Simulation summary

compound & case & theory & remark & log10 of the uptake rate on F-covered TiN over that on SiO2 (150 °C) \\
\hline
TiN(111), with a full layer of F in the places of the next N versus amorphous SiO2 with 4.1 OH per nm² & initial uptake of tricarbonyl(trimethylenemethane)ruthenium with no inhibitor, p_precursor = 10 Pa & transition-state theory on optB88-vdW//r2SCAN+rVV10 (no better than guessing on published processes) & r2SCAN+rVV10 missed its lab check on sticking probabilities; first steps on ideal surfaces, not a film's selectivity; one patch of a glass that a learned potential made; the reference surface relaxed to a lower form; the slab has a lower form; this approach missed its lab check on selectivity; uptake on F-covered TiN may be too high & -14.3 \\